DFT results

SnPtS2Se2 in P2/m
functional: SevenNet-0 (machine-learned potential)
remark: doubtful: it includes the strain energy of another functional's geometry
formation energy: -0.34 eV/atom